Compound & Symmetry & Case & Functional & Remark & Result \\
\hline
cubic HfRuIrTl & F-43m & - & HSE06 hybrid DFT & - & density of states N(E) averaged over approximately EF ± 0.2 eV 0.083 states/eV per atom \\
tetragonal Al5P2AsN2 & I-4m2 & at p = 1.5 GPa & DFT (PBEsol) & without LO-TO splitting & highest optical phonon frequency at Γ 618 1/cm \\
Fe5Co3 & R32 & - & DFT (PBEsol) & - & density of states N(E) averaged over approximately EF ± 0.2 eV 0.732 states/eV per atom; spin polarization near the Fermi level -47.58 %; largest single-site spin moment (m_max) 2.595 μ_B \\
VMo2S3Se3 & P3m1 & - & DFT (PBEsol) & doubtful: it includes the strain energy of another functional's geometry & formation energy from the elements -0.67 eV atom⁻¹ \\
tetragonal KSrNb2O6 & P4/mmm & - & r2SCAN meta-GGA & - & density of states N(E) averaged over approximately EF ± 0.2 eV 0.180 states/eV per atom \\
Cd2Ni3Si & R-3m & - & HSE06 hybrid DFT & - & calculated bandgap 0.00 eV \\
RuPd5 & P-62m & +1.5% uniaxial strain along [11-20] & DFT-LDA & - & density of states N(E) averaged over approximately EF ± 0.2 eV 1.948 states/eV per atom \\
NbVRu & I4mm & - & HSE06 hybrid DFT & - & volume 14.7 Å3/atom \\